First-principles data

- Si dangling bond (backed by three O) with added SH near the interface of SiO2 on the polar faces of 4H-SiC, 4.6 Å into the amorphous SiO2 from interface 1, the Si face, (0001), of 4H-SiC against SiO2: HISS (remark: one site in one model; the site was built around H, so may be tight; a lower structure may be missing; not checked against measurements) passivation reaction energy (negative if exothermic) exchanging atoms with orthorhombic S8 and H2 molecules (Fermi level at mid-gap of 4H-SiC) -1.90 eV, passivation reaction energy (negative if exothermic) from H2S, releasing 1/2 H2 (Fermi level at mid-gap of 4H-SiC) -1.40 eV